Formula & System & Method & Remark & Lower bound on the base-10 logarithm of the uptake rate on Ru(0001) relative to Ta2O5 at 250 °C & Upper end of the range of log10(rate on Ru(0001) / rate on Ta2O5) for uptake at 250 °C \\
\hline
bare Ru(0001) as against amorphous Ta2O5 with 4.7 × 10¹⁴ OH/cm² & initial uptake of tricarbonyl(trimethylenemethane)ruthenium after the inhibitor trimethoxy(propyl)silane (100 Pa; a full layer wherever it stays), precursor at 10 Pa & transition-state theory on rev-vdW-DF2//r²SCAN+rVV10 (no better than guessing on published processes) & this method missed its lab check on sticking probabilities; first steps on ideal surfaces, not a film's selectivity; one patch of a glass that a learned potential made; the limits are for a further step that takes 1 s or no time; the slab has a lower form; this approach missed its lab check on selectivity; uptake on Ru(0001) may be too high; uptake on Ta2O5 may be too high & 5.1 & 6.7 \\